Calculations on a Σ3 twist (110) grain boundary in Cu with its roomy atom taken out with r2SCAN yield a segregation energy per defect of -0.0948 eV, a boundary energy of 1.46 J/m², an excess volume of 0.512 Å and a specific resistance of 0.258 fΩ m².
With HSE06 (CP2K, on a learned potential's structure), we obtain for the S migration step via Si(+1)–O–Si(+4) at crossing 10 (135° Si–O–Si angle) of the model C Si(110)–SiO2 boundary a formation energy relative to the atom in crystalline Si of 0.789 eV and a migration barrier of 0.875 eV.